At the PET-MAD-S 1.6 (machine-learned potential) level, monoclinic NbTaAsP in No. 8 shows an E_form of -0.89 eV/atom. According to PBEsol, tetragonal AlPd2 in No. 140 has an E_form of -0.66 eV/atom. At the PBEsol level, orthorhombic Hg2CdMg2Te5 in No. 21 shows an E_form of -0.46 eV/atom. According to PET-MAD-S 1.6+D3(BJ) (machine-learned potential), tetragonal Al2CuPTe2 in No. 119 has an E_form of -0.47 eV/atom. According to HSE06, Ru3Ga2B2 in Cmmm has an E_form of -0.36 eV/atom. According to MACE-MPA-0 (machine-learned potential), orthorhombic Co6Ge5Al in No. 65 has an E_form of -0.15 eV/atom. At the rev-vdW-DF2 level, trigonal Ti2Hf2SSe7 in No. 156 shows an E_form of -1.31 eV/atom. According to PET-OMat-S+D3(BJ) (machine-learned potential), tetragonal Cd4HgS5 in No. 82 has an E_form of -0.58 eV/atom.